First-principles data

Task: estimate the HSE06 on r²SCAN geometries result for an O atom (of a hydroxyl; neighbours Ga at 1.95 Å (which has 4 O), Ga at 2.24 Å (5 O), In at 2.24 Å (6 O); H at 0.995 Å; 0.99 Å from the defect) at interstitial H (charge +1; as a hydroxyl; nearest metals Ga at 2.4 Å, Ga at 2.5 Å, Ga at 2.6 Å, In at 2.8 Å and Ga at 2.8 Å) in amorphous ternary oxide containing indium and gallium in a mole ratio of 1 to 5 (remark: such values missed their lab check; a learned potential made the glass).
Answer: ¹⁷O quadrupole coupling constant (C_Q) -4.06 MHz and ηQ 0.54

Q: What does r²SCAN with semicore states give for an O atom (bonded to 3 Ga at 1.86 to 2.03 Å) in amorphous ternary oxide containing gallium and zinc in a mole ratio of 1 to 1 (defect-free, melt-quenched sample 8) (remark: such values missed their lab check; a learned potential made the glass; the sign means little, as η is near 1)?
A: The ¹⁷O quadrupole coupling constant (C_Q) is 5.05 MHz.

Q: What does LAK on r²SCAN geometries give for an O atom (bonded to 3 In; 3.09 Å from the defect) at an O vacancy holding two H (charge +2; as one H on metal and a hydroxyl; the missing O was bonded to 4 In; nearest metals In at 2.2 Å, In at 2.2 Å, In at 2.2 Å, In at 2.7 Å and In at 3.8 Å) in amorphous ternary oxide containing indium and gallium in a mole ratio of 3 to 1 (remark: such values missed their lab check; a learned potential made the glass)?
A: The ¹⁷O quadrupole coupling constant (C_Q) is 4.05 MHz.

Task: estimate the HSE06 on r²SCAN geometries result for an O atom (bonded to 2 In and 1 Ga; 2.65 Å from the defect) at an O vacancy holding two H (charge 0; as two H on metals; the missing O was bonded to 1 In and 2 Ga; nearest metals Ga at 2.1 Å, In at 2.1 Å, Ga at 2.4 Å, Ga at 3.2 Å and In at 3.7 Å) in amorphous In-Ga-Zn oxide (In:Ga:Zn = 3:2:1) (remark: such values missed their lab check; a learned potential made the glass).
Answer: ¹⁷O quadrupole coupling constant (C_Q) 5.84 MHz

Q: What does HSE06 on r²SCAN geometries give for an O atom (bonded to 3 Ga and 1 Zn; 3.45 Å from the defect) at interstitial H (charge +1; as a hydroxyl; nearest metals Ga at 2.4 Å, Zn at 2.5 Å, Zn at 2.5 Å, Ga at 2.6 Å and Ga at 2.8 Å) in amorphous ternary oxide containing gallium and zinc in a mole ratio of 5 to 1 (remark: such values missed their lab check; a learned potential made the glass)?
A: The ¹⁷O quadrupole coupling constant (C_Q) is -2.97 MHz.

Q: What does HSE06 on r²SCAN geometries give for an O atom (bonded to 1 In and 3 Zn; to 2 In and 2 Zn without the defect; 2.31 Å from the defect) at an O vacancy holding two H (charge +2; as one H on metal and a hydroxyl; the missing O was bonded to 4 Zn; nearest metals Zn at 1.9 Å, Zn at 1.9 Å, Zn at 2.0 Å, Zn at 2.0 Å and Ga at 3.6 Å) in amorphous In-Ga-Zn oxide (In:Ga:Zn = 5:1:6) (remark: such values missed their lab check; a learned potential made the glass)?
A: The ¹⁷O quadrupole coupling constant (C_Q) is -2.17 MHz.

Q: What does LAK on r²SCAN geometries give for an O atom (bonded to 1 Ga and 2 Zn; 3.19 Å from the defect) at interstitial H (charge +1; as a hydroxyl; nearest metals Ga at 2.2 Å, Ga at 2.4 Å, Zn at 2.5 Å, Zn at 2.7 Å and Zn at 2.9 Å) in amorphous ternary oxide containing gallium and zinc in a mole ratio of 1 to 2 (remark: such values missed their lab check; a learned potential made the glass)?
A: The ¹⁷O quadrupole coupling constant (C_Q) is 3.79 MHz.

Q: What does r²SCAN with semicore states give for an O atom (bonded to 1 In and 3 Zn at 1.96 to 2.11 Å) in amorphous InGaZnO_x (In/Ga/Zn molar ratio 1/1/4) (defect-free, melt-quenched sample 6) (remark: such values missed their lab check; a learned potential made the glass)?
A: The ¹⁷O quadrupole coupling constant (C_Q) is 3.16 MHz.

Task: estimate the r2SCAN meta-GGA result for an O atom (bonded to 1 In and 2 Ga; 3.26 Å from the defect) at an O vacancy (charge +2; the missing O was bonded to 1 In, 2 Ga and 1 Zn; nearest metals Zn at 2.2 Å, Ga at 2.3 Å, Ga at 2.3 Å, In at 2.5 Å and Ga at 3.3 Å) in amorphous InGaZnO_x (In/Ga/Zn molar ratio 2/3/1) (remark: such values missed their lab check; a learned potential made the glass; includes a lasting rearrangement of the glass).
Answer: ¹⁷O quadrupole coupling constant (C_Q) 5.16 MHz and ηQ 0.68

Q: What does LAK on r²SCAN geometries give for an O atom (bonded to 4 In; 3.24 Å from the defect) at interstitial H (charge -1; as H on metal; nearest metals Zn at 1.7 Å, In at 1.9 Å, Zn at 2.8 Å, Zn at 3.0 Å and Zn at 3.4 Å) in amorphous ternary oxide containing indium and zinc in a mole ratio of 2 to 1 (remark: such values missed their lab check; a learned potential made the glass; usually not the lowest form at this charge; includes a lasting rearrangement of the glass)?
A: The ¹⁷O quadrupole coupling constant (C_Q) is 1.75 MHz.

Q: What does r2SCAN meta-GGA give for an O atom (bonded to 4 Zn; 2.54 Å from the defect) at an O vacancy holding two H (charge 0; as two H on metals; the missing O was bonded to 4 Zn; nearest metals Zn at 1.7 Å, Zn at 2.0 Å, Zn at 2.1 Å, Zn at 2.6 Å and In at 3.1 Å) in amorphous ternary oxide containing indium and zinc in a mole ratio of 1 to 5 (remark: such values missed their lab check; a learned potential made the glass; the sign means little, as η is near 1)?
A: The ¹⁷O quadrupole coupling constant (C_Q) is -0.96 MHz and the ηQ is 0.99.

Task: estimate the LAK on r²SCAN geometries result for an O atom (bonded to 4 Zn; to 5 Zn without the defect; 3.94 Å from the defect) at interstitial H (charge -1; as a hydroxyl; nearest metals Zn at 2.4 Å, Zn at 2.5 Å, Zn at 2.5 Å, Zn at 2.8 Å and Zn at 3.1 Å) in amorphous Ga-Zn oxide (Ga:Zn = 1:5) (remark: such values missed their lab check; a learned potential made the glass; it may ionize in a larger cell; metals trap two of the electrons, and in HSE06 such forms are almost never as stable as charge +1; the sign means little, as η is near 1).
Answer: ¹⁷O quadrupole coupling constant (C_Q) 3.27 MHz

Q: What does r2SCAN meta-GGA give for an O atom (bonded to 3 In; 2.74 Å from the defect) at an O vacancy (charge +2; the missing O was bonded to 4 In; nearest metals In at 2.1 Å, In at 2.4 Å, In at 2.4 Å, In at 2.7 Å and In at 3.6 Å) in amorphous In-Ga-Zn oxide (In:Ga:Zn = 10:1:1) (remark: such values missed their lab check; a learned potential made the glass)?
A: The ¹⁷O quadrupole coupling constant (C_Q) is 4.06 MHz and the ηQ is 0.55.

Task: estimate the r2SCAN meta-GGA result for an O atom (bonded to 3 In; 2.72 Å from the defect) at interstitial H (charge +1; as a hydroxyl; nearest metals Ga at 2.4 Å, In at 2.6 Å, Ga at 2.7 Å, In at 2.7 Å and Ga at 2.8 Å) in amorphous ternary oxide containing indium and gallium in a mole ratio of 2 to 1 (remark: such values missed their lab check; a learned potential made the glass).
Answer: ¹⁷O quadrupole coupling constant (C_Q) 2.51 MHz and ηQ 0.52

Task: estimate the r2SCAN meta-GGA result for an O atom (bonded to 1 In and 3 Zn; 2.68 Å from the defect) at interstitial H (charge -1; as a hydroxyl; nearest metals Zn at 2.3 Å, Zn at 2.4 Å, Zn at 2.5 Å, Zn at 2.6 Å and In at 2.8 Å) in amorphous InGaZnO_x (In/Ga/Zn molar ratio 2/1/3) (remark: such values missed their lab check; a learned potential made the glass; metals trap two of the electrons, and in HSE06 such forms are almost never as stable as charge +1; includes a lasting rearrangement of the glass).
Answer: ¹⁷O quadrupole coupling constant (C_Q) -1.26 MHz and ηQ 0.75

Q: What does r2SCAN meta-GGA give for an O atom (bonded to 2 In, 1 Ga and 1 Zn; 2.55 Å from the defect) at an O vacancy with one H 2.9 Å away (charge -1; as H on metal; the missing O was bonded to 2 In, 1 Ga and 1 Zn; the metals nearest to the vacant site are Ga at 1.4 Å, In at 2.0 Å, In at 2.2 Å, Zn at 2.4 Å and Ga at 3.2 Å) in amorphous InGaZnO_x (In/Ga/Zn molar ratio 3/1/1) (remark: such values missed their lab check; a learned potential made the glass; the structure isn't a minimum in HSE06; it may ionize in a larger cell; metals trap two of the electrons, and in HSE06 such forms are almost never as stable as charge +1)?
A: The ¹⁷O quadrupole coupling constant (C_Q) is 2.45 MHz and the ηQ is 0.86.

Task: estimate the LAK on r²SCAN geometries result for an O atom (bonded to 3 In; 3.74 Å from the defect) at interstitial H (charge +1; as a hydroxyl; nearest metals In at 2.5 Å, In at 2.6 Å, In at 2.7 Å, In at 2.8 Å and Zn at 2.9 Å) in amorphous ternary oxide containing indium and zinc in a mole ratio of 5 to 1 (remark: such values missed their lab check; a learned potential made the glass).
Answer: ¹⁷O quadrupole coupling constant (C_Q) 5.34 MHz

Task: estimate the LAK on r²SCAN geometries result for an O atom (bonded to 5 Zn; 3.78 Å from the defect) at an O vacancy (charge 0; the missing O was bonded to 2 In and 1 Zn; nearest metals Zn at 1.2 Å, In at 1.9 Å, In at 2.1 Å, Zn at 3.2 Å and Zn at 3.4 Å) in amorphous ternary oxide containing indium and zinc in a mole ratio of 1 to 3 (remark: such values missed their lab check; a learned potential made the glass).
Answer: ¹⁷O quadrupole coupling constant (C_Q) 2.79 MHz

Q: What does HSE06 on r²SCAN geometries give for an O atom (bonded to 3 Ga; 2.77 Å from the defect) at an O vacancy holding one H (charge +1; as H on metal; the missing O was bonded to 2 Ga and 1 Zn; nearest metals Ga at 1.6 Å, Zn at 2.4 Å, Ga at 2.4 Å, Ga at 3.1 Å and Ga at 3.1 Å) in amorphous ternary oxide containing gallium and zinc in a mole ratio of 2 to 1 (remark: such values missed their lab check; a learned potential made the glass)?
A: The ¹⁷O quadrupole coupling constant (C_Q) is 6.22 MHz.

Task: estimate the LAK on r²SCAN geometries result for an O atom (neighbours Ga at 1.82 Å (which has 4 O), Ga at 1.93 Å (5 O), In at 2.22 Å (2 O); 3.57 Å from the defect) at an O vacancy holding one H (charge -1; as H on metal; the missing O was bonded to 1 In and 2 Ga; nearest metals Ga at 1.8 Å, Ga at 2.0 Å, In at 2.5 Å, Zn at 3.3 Å and Ga at 3.4 Å) in amorphous InGaZnO_x (In/Ga/Zn molar ratio 1/4/1) (remark: such values missed their lab check; a learned potential made the glass; it may ionize in a larger cell; metals trap two of the electrons, and in HSE06 such forms are almost never as stable as charge +1).
Answer: ¹⁷O quadrupole coupling constant (C_Q) 4.61 MHz and ηQ 0.68

Q: What does r2SCAN meta-GGA give for an O atom (bonded to 1 In and 2 Ga; 2.91 Å from the defect) at interstitial H (charge -1; as H on metal; nearest metals In at 1.7 Å, In at 2.3 Å, Ga at 3.0 Å, In at 3.1 Å and Ga at 3.1 Å) in amorphous In-Ga oxide (In:Ga = 1:2) (remark: such values missed their lab check; a learned potential made the glass; usually not the lowest form at this charge)?
A: The ¹⁷O quadrupole coupling constant (C_Q) is 4.45 MHz and the ηQ is 0.56.

Q: What does HSE06 on r²SCAN geometries give for an O atom (of a hydroxyl; neighbours In at 2.23 Å (which has 7 O), In at 2.24 Å (6 O), In at 2.52 Å (5 O); H at 0.967 Å; 0.97 Å from the defect) at interstitial H (charge -1; as a hydroxyl; nearest metals In at 2.5 Å, In at 2.7 Å, In at 2.9 Å, In at 2.9 Å and In at 3.1 Å) in In2O3 in the amorphous state (remark: such values missed their lab check; a learned potential made the glass; the structure isn't a minimum in HSE06; it may ionize in a larger cell; metals trap two of the electrons, and in HSE06 such forms are almost never as stable as charge +1)?
A: The ¹⁷O quadrupole coupling constant (C_Q) is -6.87 MHz and the ηQ is 0.42.

Q: What does LAK on r²SCAN geometries give for an O atom (bonded to 1 In and 3 Zn; 3.95 Å from the defect) at an O vacancy with one H 2.9 Å away (charge -1; as H on metal; the missing O was bonded to 1 In and 3 Zn; the metals nearest to the vacant site are Zn at 1.5 Å, Zn at 1.6 Å, Zn at 1.9 Å, In at 2.7 Å and In at 2.9 Å) in amorphous In-Zn oxide (In:Zn = 1:2) (remark: such values missed their lab check; a learned potential made the glass; metals trap two of the electrons, and in HSE06 such forms are almost never as stable as charge +1)?
A: The ¹⁷O quadrupole coupling constant (C_Q) is 1.46 MHz.

Q: What does LAK on r²SCAN geometries give for an O atom (bonded to 3 Ga at 1.85 to 2.00 Å) (the higher in coupling of 2 such) in Ga2O3 in the amorphous state (defect-free, melt-quenched sample 5) (remark: such values missed their lab check; a learned potential made the glass)?
A: The ¹⁷O quadrupole coupling constant (C_Q) is 5.95 MHz.

Q: What does HSE06 on r²SCAN geometries give for an O atom (bonded to 1 In and 2 Ga; 2.52 Å from the defect) at an O vacancy holding one H (charge +1; as H on metal; the missing O was bonded to 1 In and 2 Ga; nearest metals Ga at 1.6 Å, In at 2.2 Å, Ga at 2.8 Å, In at 3.4 Å and Ga at 3.6 Å) in amorphous ternary oxide containing indium and gallium in a mole ratio of 1 to 1 (remark: such values missed their lab check; a learned potential made the glass; includes a lasting rearrangement of the glass)?
A: The ¹⁷O quadrupole coupling constant (C_Q) is 6.49 MHz.

Q: What does r2SCAN meta-GGA give for an O atom (bonded to 1 In, 1 Ga and 1 Zn; 3.52 Å from the defect) at an O vacancy with one H 2.3 Å away (charge -1; as H on metal; the missing O was bonded to 2 In and 1 Ga; the metals nearest to the vacant site are Ga at 1.4 Å, In at 1.8 Å, In at 2.2 Å, Ga at 3.3 Å and Zn at 3.5 Å) in amorphous InGaZnO4 cooled from the melt at 3 K/ps (remark: such values missed their lab check; a learned potential made the glass; metals trap two of the electrons, and in HSE06 such forms are almost never as stable as charge +1)?
A: The ¹⁷O quadrupole coupling constant (C_Q) is 3.79 MHz and the ηQ is 0.66.

Q: What does LAK on r²SCAN geometries give for an O atom (bonded to 2 In and 2 Zn; 3.98 Å from the defect) at interstitial H (charge -1; as a hydroxyl; nearest metals In at 2.5 Å, In at 2.5 Å, Zn at 2.5 Å, In at 2.6 Å and In at 2.7 Å) in amorphous InGaZnO_x (In/Ga/Zn molar ratio 5/1/3) (remark: such values missed their lab check; a learned potential made the glass; it may ionize in a larger cell; metals trap two of the electrons, and in HSE06 such forms are almost never as stable as charge +1; includes a lasting rearrangement of the glass)?
A: The ¹⁷O quadrupole coupling constant (C_Q) is 2.15 MHz.

Task: estimate the LAK on r²SCAN geometries result for an O atom (bonded to 1 Ga and 2 Zn; 2.53 Å from the defect) at interstitial H (charge -1; as H on metal; nearest metals Ga at 1.6 Å, Ga at 1.8 Å, Ga at 2.8 Å, In at 3.0 Å and Ga at 3.2 Å) in amorphous InGaZnO_x (In/Ga/Zn molar ratio 1/2/1) (remark: such values missed their lab check; a learned potential made the glass; usually not the lowest form at this charge).
Answer: ¹⁷O quadrupole coupling constant (C_Q) 5.48 MHz

Q: What does r²SCAN with semicore states give for an O atom (bonded to 3 In and 1 Zn at 1.97 to 2.28 Å) in amorphous ternary oxide containing indium and zinc in a mole ratio of 1 to 1 (defect-free, melt-quenched sample 6) (remark: such values missed their lab check; a learned potential made the glass)?
A: The ¹⁷O quadrupole coupling constant (C_Q) is -2.73 MHz.

Q: What does LAK on r²SCAN geometries give for an O atom (bonded to 2 Ga and 1 Zn; 3.37 Å from the defect) at interstitial H (charge -1; as a hydroxyl; nearest metals Zn at 2.5 Å, Ga at 2.5 Å, Zn at 2.5 Å, Ga at 2.7 Å and Zn at 3.0 Å) in amorphous InGaZnO_x (In/Ga/Zn molar ratio 1/3/6) (remark: such values missed their lab check; a learned potential made the glass; metals trap two of the electrons, and in HSE06 such forms are almost never as stable as charge +1; includes a lasting rearrangement of the glass)?
A: The ¹⁷O quadrupole coupling constant (C_Q) is 5.14 MHz.

Task: estimate the LAK on r²SCAN geometries result for an O atom (bonded to 3 In and 1 Ga; 2.93 Å from the defect) at an O vacancy (charge +2; the missing O was bonded to 2 In and 1 Ga; nearest metals In at 2.3 Å, Ga at 2.6 Å, In at 2.8 Å, Zn at 3.0 Å and In at 3.8 Å) in amorphous In-Ga-Zn oxide (In:Ga:Zn = 4:1:1) (remark: such values missed their lab check; a learned potential made the glass).
Answer: ¹⁷O quadrupole coupling constant (C_Q) 3.99 MHz